When Pb7Sn3 [C2/m] (-2% biaxial strain in the (001) plane) is calculated with DFT (r2SCAN), the mean density of states in a window of roughly ±0.2 eV centred on E_F is 0.493 states/eV per atom and the average in-plane normal stress (+ tensile, − compressive) is -1.071 GPa.
We ran r2SCAN-L on LuGa₃Al₂ [P3̄m1, #164] and found that its volume per atom is 18 A^3/atom.
We ran DFT-PBEsol on sodium lanthanum disulfide (NaLaS₂) [R3̄m, #166] and found that its volume per atom is 25 A^3/atom.
We ran PET-OMat-S (machine-learned potential) on RhAl₃ [P4/nmm, #129] and found that its volume per atom is 15 A^3/atom.